Calculated properties

| compound | symmetry | system | method | remark | result |
|---|---|---|---|---|---|
| monoclinic HfO2 | P21/c | Ba on Hf's site next to N on O's site, charge +2, spin 1/2, on the O site with 3 Hf at a mean 2.08 Å, about C1 symmetry, nucleus: N with 2 O at 1.34 to 1.36 Å, 2 Hf at 2.26 to 2.67 Å and 1 Ba at 2.85 Å, part of the defect and with the most spin | r2SCAN on HSE06 geometries | in a test radical the isotropic part was over 25% off the all-electron value | isotropic ¹⁴N hyperfine coupling a 65.1 MHz; axial ¹⁴N hyperfine coupling b (A∥ = a + 2b) 38.9 MHz |
| amorphous indium gallium zinc oxide with an atomic ratio of In:Ga:Zn = 2:1:2 | - | Zn atom (bonded to 4 O and 1 H; to 4 O without the defect; 2.05 Å from the defect) at interstitial H (charge -1; as H on metal; nearest metals Zn at 1.7 Å, Ga at 2.0 Å, Zn at 2.0 Å, Ga at 3.1 Å and Zn at 3.2 Å) | r2SCAN meta-GGA | not checked against measurements; a learned potential made the glass; usually not the lowest form at this charge; without the cell's charged background, about 0.2 eV higher per unit of positive charge; with the core hole its sign may differ | initial-state Zn 1s binding-energy shift (relative to its element's mean in the defect-free film) 0.18 eV; initial-state Zn 1s binding-energy shift (relative to the same atom without the defect) 0.11 eV |